parallel-stacked ZrS2 (top)/GaSe (bottom) bilayer in the AbbA CaB configuration, site order bottom to top, uppercase = anion, coherently strained layers by r2SCAN+rVV10 (remark: not checked against measurements) => total energy with respect to AbbA BcA stacking 12.96 meV per unit cell, interlayer spacing d (between the facing atomic planes) 3.224 angstrom, electrostatic potential of the top vacuum region relative to the bottom one -5.2 mV, rigid-layer shear (C) mode frequency 12.7 cm⁻¹, ω_LBM (rigid layers) 30.3 cm⁻¹, 2D electron density lost by the bottom layer to the top layer 0.38 ×10¹² cm⁻²
a parallel bilayer of HfSe2 on GaSe in AbbA AbC stacking, sites lettered from the bottom, anions in capitals, strained to a common lattice by optB86b-vdW (remark: not checked against measurements; sensitive to the choice of valence shells) => total energy with respect to AbbA BcA stacking 75.22 meV per unit cell, interlayer spacing d (between the facing atomic planes) 3.730 angstrom
parallel bilayer of CdBr2 on InSe with its upper layer shifted 7/12 of the cell's long diagonal from AbbA AbC stacking, sites lettered from the bottom, anions in capitals, strained to a common lattice, AbbA BcA is at 1/3 by r2SCAN+rVV10 (remark: not checked against measurements) => total energy with respect to AbbA BcA stacking 9.22 meV per unit cell, interlayer spacing d (between the facing atomic planes) 3.252 angstrom, electrostatic potential of the top vacuum region relative to the bottom one 63.3 mV
a parallel bilayer of PtS2 on GaS in AbbA AbC stacking, sites lettered from the bottom, anions in capitals, strained to a common lattice by optB86b-vdW (remark: not checked against measurements; sensitive to the choice of valence shells) => total energy with respect to AbbA BcA stacking 81.21 meV per unit cell, interlayer spacing d (between the facing atomic planes) 3.678 angstrom
parallel bilayer of CdI2-type PbCl2 on InSe with its upper layer shifted 7/12 of the cell's long diagonal from AbbA AbC stacking, sites lettered from the bottom, anions in capitals, strained to a common lattice, AbbA BcA is at 1/3 by r2SCAN+rVV10 (remark: not checked against measurements) => total energy with respect to AbbA BcA stacking 5.85 meV per unit cell, interlayer spacing d (between the facing atomic planes) 3.067 angstrom, electrostatic potential of the top vacuum region relative to the bottom one 34.2 mV